{"compound": "Zr5Ge4", "space_group": "P41212", "method": "DFT (r2SCAN)", "particle elongation (Gibbs–Wulff construction)": 1.07, "flatness of the equilibrium crystal habit": 1, "Wulff area ratio A_{hkl}/A_total for the dominant form [%]": 40, "Wulff-averaged surface energy [J/m^2]": 1.715, "ΔE_f (5 nm particle) [eV atom⁻¹]": -0.663, "Wadell sphericity of the Wulff polyhedron": 0.96}
{"compound": "Ag2HgGeSeS3", "space_group": "Cm", "method": "r2SCAN+rVV10", "particle elongation (Gibbs–Wulff construction)": 1.08, "flatness of the equilibrium crystal habit": 1.042, "Wulff area ratio A_{hkl}/A_total for the dominant form [%]": 29, "Wadell sphericity of the Wulff polyhedron": 0.93}